| Crystal | System | Functional | Remark | Solute binding energy relative to a substitutional site in bulk RuAl, negative if bound [eV] |
|---|---|---|---|---|
| Co-for-Ru substitution at the Σ5 (210)[001] symmetric tilt grain boundary in RuAl of CsCl type | Ru substitutional site, 2.8 Å off the boundary plane, 1 solute/1.19 nm² | r2SCAN | not checked against measurements | -0.01 |